Within r²SCAN, La$_{2}$NiRhZn$_{4}$ (Amm2, orthorhombic) is found to have a reflectance (λ = 450 nm) of 55 %, a reflectance (λ = 550 nm) of 53 %, a reflectance (λ = 633 nm) of 51 % and a reflectance (λ = 650 nm) of 51 %.
ScNiPtGa (P-3m1, trigonal) was studied in r²SCAN, where its reflectance (λ = 450 nm) equals 45 %, its reflectance (λ = 550 nm) equals 50 %, its reflectance (λ = 633 nm) equals 57 % and its reflectance (λ = 650 nm) equals 57 %.
Within r²SCAN, LaYRh2B2N2 (P4mm) is found to have a reflectance (λ = 450 nm) of 39 %, a reflectance (λ = 550 nm) of 40 %, a reflectance (λ = 633 nm) of 40 % and a reflectance (λ = 650 nm) of 39 %.
Fr$_{2}$TlAuCl$_{6}$ (Fm-3m, cubic) was studied in r²SCAN+rVV10, where its reflectance (λ = 450 nm) equals 2 %, its reflectance (λ = 550 nm) equals 29 %, its reflectance (λ = 633 nm) equals 38 % and its reflectance (λ = 650 nm) equals 36 %.